Calculated properties

Calculations on Ni on Y's site in cubic Y2O3 (Ia-3) (on the Y site with 6 O neighbours at a mean 2.28 Å, net spin 2 μB at charge -1 and 1 μB at charge -2, in a metastable form at charge -1) with r2SCAN meta-GGA (remark: one vibration describes it poorly; from an extrapolated curve; such values missed their lab check) yield a Huang–Rhys factor S for relaxation in charge state -2 from the geometry of charge state -1 of 74.

With HSE06 hybrid DFT, we obtain for Mg on Si's site next to P on Si's site in α-quartz SiO2 (P3221) (net spin 0 μB at charge +1 and 1 μB at charge 0, in a metastable form at charge 0) (remark: it has rearranged away from the named sites; a lower electronic state was found; one vibration describes it poorly; such values missed their lab check) a Huang–Rhys factor S for relaxation in charge state +1 from the geometry of charge state 0 of 41, an effective vibrational quantum ħΩ at charge +1 along the generalized coordinate Q between charge states +1 and 0 of 53 meV, a Huang–Rhys factor S for relaxation in charge state 0 from the geometry of charge state +1 of 230 and an effective vibrational quantum ħΩ at charge 0 along the generalized coordinate Q between charge states +1 and 0 of 23 meV.

Calculations on hydrogen in an interstitial position (H_i) in 2H-molybdenum(IV) sulfide (P63/mmc, No. 194) (net spin 0 μB at charge +1 and 1 μB at charge 0) with DD-r2SCAN (remark: one vibration describes it poorly; such values missed their lab check) yield a Huang–Rhys factor S for relaxation in charge state +1 from the geometry of charge state 0 of 10, an effective vibrational quantum ħΩ at charge +1 along the generalized coordinate Q between charge states +1 and 0 of 65 meV and an effective vibrational quantum ħΩ at charge 0 along the generalized coordinate Q between charge states +1 and 0 of 63 meV.

Calculations on silver in an interstitial position (Ag_i) in α-aluminium oxide (R-3c, No. 167) (net spin 1 μB at charge 0 and 0 μB at charge -1, in a metastable form at charge 0) with r2SCAN meta-GGA (remark: one charge is never the lowest (negative U); one vibration describes it poorly; such values missed their lab check) yield a Huang–Rhys factor S for relaxation in charge state 0 from the geometry of charge state -1 of 57, an effective vibrational quantum ħΩ at charge 0 along the generalized coordinate Q between charge states 0 and -1 of 26 meV, a Huang–Rhys factor S for relaxation in charge state -1 from the geometry of charge state 0 of 32, an effective vibrational quantum ħΩ at charge -1 along the generalized coordinate Q between charge states 0 and -1 of 42 meV and a 0 K emission peak width (FWHM) for capture of a VBM hole by the -1 charge state of 0.62 eV.

Calculations on boron substituting for silicon neighboring carbon substituting for silicon (BSi–CSi) in beta-trisilicon tetranitride (net spin 1 μB at charge -2 and 0 μB at charge -3) with DD-r2SCAN (remark: the pair isn't bound at some charges; one vibration describes it poorly; such values missed their lab check) yield a Huang–Rhys factor S for relaxation in charge state -2 from the geometry of charge state -3 of 33, an effective vibrational quantum ħΩ at charge -2 along the generalized coordinate Q between charge states -2 and -3 of 80 meV, a Huang–Rhys factor S for relaxation in charge state -3 from the geometry of charge state -2 of 22, an effective vibrational quantum ħΩ at charge -3 along the generalized coordinate Q between charge states -2 and -3 of 93 meV and a 0 K emission peak width (FWHM) for capture of a VBM hole by the -3 charge state of 0.70 eV.

Calculations on C on O's site next to Sn on Hf's site in monoclinic HfO2 (P21/c) (on the O site with 3 Hf neighbours at a mean 2.08 Å, net spin 1 μB at charge +1 and 2 μB at charge 0) with HISS (remark: one charge is never the lowest (negative U); the spin is unsure; one vibration describes it poorly; from an extrapolated curve; such values missed their lab check) yield a Huang–Rhys factor S for relaxation in charge state 0 from the geometry of charge state +1 of 120.

With DD-r2SCAN, we obtain for N on O's site in rhombohedral LaAlO3 (R-3c) (net spin 0 μB at charge +3 and 1 μB at charge +2, in a metastable form at charge +3) (remark: a lower electronic state was found; one charge is never the lowest (negative U); one vibration describes it poorly; such values missed their lab check) a Huang–Rhys factor S for relaxation in charge state +3 from the geometry of charge state +2 of 25, an effective vibrational quantum ħΩ at charge +3 along the generalized coordinate Q between charge states +3 and +2 of 54 meV and an effective vibrational quantum ħΩ at charge +2 along the generalized coordinate Q between charge states +3 and +2 of 36 meV.

Calculations on silicon substituting for hafnium neighboring an oxygen monovacancy (SiHf–VO) in ordered Hf0.5Zr0.5O2 (Pc, No. 7) (on the O site with 2 Hf + 1 Zr neighbours at a mean 2.11 Å, net spin 0 μB at charge 0 and 1 μB at charge -1, in a metastable form at charge 0) with DD-r2SCAN (remark: one vibration describes it poorly; such values missed their lab check) yield a Huang–Rhys factor S for relaxation in charge state 0 from the geometry of charge state -1 of 22, an effective vibrational quantum ħΩ at charge 0 along the generalized coordinate Q between charge states 0 and -1 of 43 meV, a Huang–Rhys factor S for relaxation in charge state -1 from the geometry of charge state 0 of 34 and an effective vibrational quantum ħΩ at charge -1 along the generalized coordinate Q between charge states 0 and -1 of 28 meV.

With r2SCAN meta-GGA, we obtain for arsenic substituting for oxygen (AsO) in wurtzite zinc monoxide (net spin 0 μB at charge +5 and 1 μB at charge +4, in a metastable form at charge +5) (remark: it has rearranged away from the named sites; one charge is never the lowest (negative U); the same atoms are lower as another defect; an unsure charge correction; one vibration describes it poorly; from an extrapolated curve; such values missed their lab check) a Huang–Rhys factor S for relaxation in charge state +5 from the geometry of charge state +4 of 48 and a Huang–Rhys factor S for relaxation in charge state +4 from the geometry of charge state +5 of 86.

With DD-r2SCAN, we obtain for a vacancy of Sb in zinc-blende GaSb (F-43m) (net spin 1 μB at charge 0 and 0 μB at charge -1) (remark: one charge is never the lowest (negative U); the same atoms are lower as another defect; one vibration describes it poorly; from an extrapolated curve; such values missed their lab check) a Huang–Rhys factor S for relaxation in charge state 0 from the geometry of charge state -1 of 59.

Calculations on silicon substituting for gallium neighboring fluorine in an interstitial position (Si_Ga–F_i) in InGaZnO4 (indium gallium zinc oxide) (P2/m, No. 10) (with its cations ordered, net spin 1 μB at charge +1 and 0 μB at charge 0, in a metastable form at charge 0) with HSE06 hybrid DFT (remark: the same atoms are lower as another defect; one vibration describes it poorly; from an extrapolated curve; such values missed their lab check) yield a Huang–Rhys factor S for relaxation in charge state +1 from the geometry of charge state 0 of 49.

With DD-r2SCAN, we obtain for a native oxygen interstitial (O_i) in monoclinic zirconium oxide (P21/c, No. 14) (net spin 0 μB at charge 0 and 1 μB at charge -1) (remark: a lower electronic state was found; one charge is never the lowest (negative U); one vibration describes it poorly; from an extrapolated curve; such values missed their lab check) a Huang–Rhys factor S for relaxation in charge state -1 from the geometry of charge state 0 of 130.

Calculations on interstitial H next to interstitial O in bixbyite In2O3 (Ia-3) (net spin 0 μB at charge +1 and 1 μB at charge 0, in a metastable form at charge +1) with DD-r2SCAN (remark: a lower electronic state was found; one charge is never the lowest (negative U); one vibration describes it poorly; from an extrapolated curve; such values missed their lab check) yield a Huang–Rhys factor S for relaxation in charge state 0 from the geometry of charge state +1 of 130.

Calculations on a native silicon interstitial (Si_i) in elemental silicon-I (net spin 1 μB at charge +1 and 0 μB at charge 0, in a metastable form at charge +1) with DD-r2SCAN (remark: one charge is never the lowest (negative U); one vibration describes it poorly; such values missed their lab check) yield a Huang–Rhys factor S for relaxation in charge state +1 from the geometry of charge state 0 of 28, an effective vibrational quantum ħΩ at charge +1 along the generalized coordinate Q between charge states +1 and 0 of 13 meV, a Huang–Rhys factor S for relaxation in charge state 0 from the geometry of charge state +1 of 28, an effective vibrational quantum ħΩ at charge 0 along the generalized coordinate Q between charge states +1 and 0 of 16 meV and a PL FWHM (0 K, electron capture, initial charge +1) of 0.13 eV.

With r2SCAN meta-GGA, we obtain for magnesium substituting for germanium (MgGe) in α-quartz germanium oxide (net spin 0 μB at charge 0 and 1 μB at charge -1, in a metastable form at charge -1) (remark: it has rearranged away from the named sites; one vibration describes it poorly; such values missed their lab check) a Huang–Rhys factor S for relaxation in charge state 0 from the geometry of charge state -1 of 84, an effective vibrational quantum ħΩ at charge 0 along the generalized coordinate Q between charge states 0 and -1 of 24 meV, an effective vibrational quantum ħΩ at charge -1 along the generalized coordinate Q between charge states 0 and -1 of 27 meV and a 0 K emission peak width (FWHM) for capture of a VBM hole by the -1 charge state of 0.55 eV.

Calculations on oxygen substituting for nitrogen neighboring hydrogen in an interstitial position (O_N–H_i) in wurtzite aluminium nitride (net spin 0 μB at charge +2 and 1 μB at charge +1, in a metastable form at charge +2) with HISS (remark: one charge is never the lowest (negative U); the pair isn't bound at some charges; one vibration describes it poorly; such values missed their lab check) yield a Huang–Rhys factor S for relaxation in charge state +2 from the geometry of charge state +1 of 21, an effective vibrational quantum ħΩ at charge +2 along the generalized coordinate Q between charge states +2 and +1 of 199 meV and an effective vibrational quantum ħΩ at charge +1 along the generalized coordinate Q between charge states +2 and +1 of 73 meV.

Calculations on a silicon monovacancy (VSi) in zircon (ZrSiO4) (net spin 1 μB at charge -1 and 0 μB at charge -2, in a metastable form at charge -2) with DD-r2SCAN (remark: one charge is never the lowest (negative U); one vibration describes it poorly; such values missed their lab check) yield a Huang–Rhys factor S for relaxation in charge state -1 from the geometry of charge state -2 of 89, an effective vibrational quantum ħΩ at charge -1 along the generalized coordinate Q between charge states -1 and -2 of 24 meV, a Huang–Rhys factor S for relaxation in charge state -2 from the geometry of charge state -1 of 55, an effective vibrational quantum ħΩ at charge -2 along the generalized coordinate Q between charge states -1 and -2 of 29 meV, a PL FWHM (0 K, electron capture, initial charge -1) of 0.48 eV and a 0 K emission peak width (FWHM) for capture of a VBM hole by the -2 charge state of 0.54 eV.

Calculations on antimony substituting for zinc (SbZn) in zinc-blende ZnTe (net spin 0 μB at charge +1 and 1 μB at charge 0) with HISS (remark: one vibration describes it poorly; such values missed their lab check) yield a Huang–Rhys factor S for relaxation in charge state +1 from the geometry of charge state 0 of 73, an effective vibrational quantum ħΩ at charge +1 along the generalized coordinate Q between charge states +1 and 0 of 10 meV, a Huang–Rhys factor S for relaxation in charge state 0 from the geometry of charge state +1 of 110, an effective vibrational quantum ħΩ at charge 0 along the generalized coordinate Q between charge states +1 and 0 of 7 meV, a PL FWHM (0 K, electron capture, initial charge +1) of 0.20 eV and a 0 K emission peak width (FWHM) for capture of a VBM hole by the 0 charge state of 0.11 eV.